{"compound": "amorphous oxide with a metal composition of In:Ga:Zn = 2:2:1", "system": "O atom (bonded to 2 In and 2 Ga; 3.05 Å from the defect) at interstitial H (charge -1; as a hydroxyl; nearest metals Zn at 2.3 Å, Ga at 2.4 Å, Ga at 2.4 Å, In at 2.8 Å and In at 2.9 Å)", "method": "r2SCAN meta-GGA", "remark": "not checked against measurements; a learned potential made the glass; it may ionize in a larger cell; metals trap two of the electrons, and in HSE06 such forms are almost never as stable as charge +1; without the cell's charged background, about 0.2 eV higher per unit of positive charge; with the core hole its sign may differ", "initial-state ΔBE(O 1s) vs. the O mean in the defect-free film [eV]": -0.03, "change in the atom's initial-state O 1s binding energy on introducing the defect [eV]": -0.45}
{"compound": "(2×1)-reconstructed silicon (100) surface with one fluorine atom bonded to each dimer atom", "system": "recoil ejection of F from the surface, F recoil perpendicular to and away from the surface, outermost site, 1 F–Si surface bond, cell area 1.18 nm², 0 K", "method": "r2SCAN molecular dynamics", "remark": "this method missed its lab check on differences between elements' cohesive energies", "critical recoil energy [eV]": 6.78, "threshold recoil energy normalized to the frozen-atom removal energy": 1.19}
{"compound": "tetragonal Y3Ni4B4C3", "space_group": "I4/mmm", "system": "structure optimized with r2SCAN", "method": "r2SCAN meta-GGA", "average carrier speed at the Fermi level [×10⁵ m/s]": 4.24}
{"compound": "amorphous oxide with a metal composition of In:Ga:Zn = 1:2:1", "system": "Ga atom (bonded to 5 O; 3.56 Å from the defect) at interstitial H (charge -1; as H on metal; nearest metals Zn at 1.8 Å, In at 1.9 Å, Zn at 2.8 Å, Ga at 3.0 Å and Zn at 3.2 Å)", "method": "r2SCAN meta-GGA", "remark": "such values missed their lab check; a learned potential made the glass; usually not the lowest form at this charge; includes a lasting rearrangement of the glass", "⁷¹Ga quadrupole coupling constant (C_Q) [MHz]": 13.8, "η_Q": 0.44}